Computed values

Y₂O₃ (amorphous), one Ar atom, energetically preferred site in one glass model, centered 2.14 Å from the nearest atom of the unperturbed network, closest approach Ar–Y at 2.73 Å by r2SCAN+rVV10 (remark: not checked against measurements; a learned potential made the glass; bonds of the glass change) => solution energy E_sol (gas-phase reference, negative = bound) 1.24 eV, zero-point correction to the dissolution energy 0.03 eV
amorphous InZnO_x (In/Zn = 1/3), O atom (of those within 4 Å) whose 1s level changes most at an O vacancy holding two H (charge 0) by HSE06 on r2SCAN geometries (remark: such values missed their lab check; a learned potential made the glass; some sites include a lasting rearrangement of the glass) => mean absolute nuclear quadrupole coupling constant C_Q of oxygen-17 across 7 sites 3.84 MHz, unsigned ¹⁷O QCC (C_Q), min. over 7 sites 0.93 MHz, highest absolute value of C_Q(¹⁷O) across 7 sites 5.31 MHz, site-to-site variation in the absolute ¹⁷O quadrupole coupling constant C_Q (1σ, 7 sites) 1.57 MHz
HfZrO₄ (hafnium zirconate) (space group Pc), oxygen–tungsten defect pair (Oᵢ–W_Hf), polar orthorhombic phase, Hf and Zr in alternate (001) planes, charge -2, spin 1, about C1 symmetry, nucleus: Zr with 8 O at 2.06 to 2.87 Å, 3.51 Å from the atom with the most spin by PBEsol on HSE06 geometries (remark: not checked against measurements) => quadrupolar coupling constant of ⁹¹Zr -17.6 MHz
GaN(0001) surface precovered with 3/4 ML OH and 1/4 ML H₂O atop Ga, with 5.7 HCl per nm² then adsorbed, 1.05 nm² slab cell by r2SCAN+rVV10 (remark: a rebuilt layer, which a real surface needn't reach; from a provisional projection; the polar slab has an unscreened field; the starting surface has a lower form) => average ICOHP of the intact N–Ga back bonds before surface modification (lifted surface N bonded to 2 added H) -5.64 eV, mean post-modification ICOHP of the unbroken back bonds to gallium for a lifted surface nitrogen atom bonded to 2 of the added hydrogen atoms -4.57 eV
hydroxylated anatase TiO₂ (001) facet with 4.7 singly coordinated OH groups per nm², F atom (in F3Ti; bonded to Ti; one of 3 alike) of the adsorbed product of the step O-H* + TiF4 → O-TiF3* + HF, adsorbate coverage of 0.78 per nm² by r2SCAN on r2SCAN+rVV10 geometries (remark: the real surface's full reconstruction is left out; the product may have lower forms) => ground-state Bader charge of F -0.61 e, final-state Bader charge of F, including the core-hole charge 0.06 e, increase in the adsorbate's Bader electron population with the core hole (an overestimate of the charge transfer) 0.25, spread of initial-state F 1s binding-energy shifts over like sites (maximum minus minimum) 0.39 eV
hydroxylated m-ZrO₂(-111) slab with 4.5 bridge-bonded OH per nm² of surface, surface O atom (bonded to H and Zr, and to Hf of the adsorbate; 0.3 Å above the adsorbate-free surface's top heavy atom) beside intact adsorbed Hf(NEtMe)4, adsorbate coverage of 0.75 per nm² by r2SCAN+rVV10 (remark: at best metastable, as a reacted form is lower; a bond of the surface opens) => bond length d(O-H) 0.96 Å, bond length d(O-Zr) 2.15 Å, length of the O-Hf bond to the adsorbed species 2.17 Å
rock salt zirconium monophosphide by r2SCAN + Boltzmann transport (remark: this method missed its lab check) => resistivity due to electron-phonon scattering at 295 K 27.7 μΩ cm, resistivity due to electron-phonon scattering at 373 K 35.4 μΩ cm
Si (elemental silicon), tin–platinum defect pair (Sn_Si–Pt_Si), charge +1, spin 1/2, about Cs symmetry, nucleus: Sn with 3 Si at 2.55 to 2.56 Å and 1 Pt at 2.59 Å, part of the defect, 3.92 Å from the atom with the most spin by r2SCAN on HSE06 geometries (remark: the isotropic part lacks core polarization) => a_iso(¹¹⁹Sn) 110 MHz, axial component b of the tin-119 hyperfine tensor (A∥ = A_iso + 2b) -5.69 MHz
bilayer of GaSe-type Ga2SSe (S-Ga-Ga-Se from the bottom) on GaSe-type Ga2SSe (Se-Ga-Ga-S from the bottom) midway between AbbA BaaB and AbbA CbbC stacking, bottom-up stacking notation, uppercase anions by r2SCAN+rVV10 (remark: not checked against measurements) => energy relative to AbbA BaaB stacking 15.57 meV per unit cell, interlayer spacing d (between the facing atomic planes) 3.281 Å
hydroxylated α-cristobalite SiO₂(101) (single silanols, 4.9 OH/nm²), band of the O-H stretch of weakly hydrogen-bonded OH bonded to Si (the higher in wavenumber of 2 such; 3 modes per cell) at the reacting site after the step O-SiMe3* + [AlMe2(OiPr)]2 → O-Al2Me3(OiPr)2* + SiMe4 (earlier: SiMe3(NMe2) binds at O-H and loses NMe2 as HNMe2), 1.6 nm² per periodic cell by r2SCAN+rVV10 (remark: such values missed their lab check in r2SCAN+rVV10; the product may have lower forms) => intensity-weighted centroid of the harmonic frequencies 3751 cm⁻¹, harmonic frequency with H replaced by D 2732 cm⁻¹
the reaction SiH2I2* → SiH2I* + I* on Co/Si-terminated CoSi(100) precovered with 13.7 Si per nm², 1.17 nm² cell by rev-vdW-DF2 (remark: this method missed its lab check on clean surfaces' barriers) => activation energy from the adsorbed reactant 0.28 eV, reverse reaction barrier with respect to separately adsorbed products 1.48 eV, apparent activation barrier, referenced to the gas-phase reactant -0.34 eV
MoCl₄* → MoCl₃* + Cl* on Mo(110) already carrying 10.7 × 10¹⁴ NH/cm², slab cell with a surface area of 1.12 nm² by harmonic transition-state theory on optB88-vdW//rev-vdW-DF2 (remark: the same calculation in rev-vdW-DF2 missed its lab check on clean surfaces' barriers; an adsorbed state may be short-lived; may be too fast, as any rise to the separated fragments isn't counted) => decadic logarithm of the forward rate coefficient in s⁻¹ at 200 °C 12.4, decadic logarithm of the forward rate coefficient in s⁻¹ at 300 °C 12.4, decadic logarithm of the forward rate coefficient in s⁻¹ at 400 °C 12.4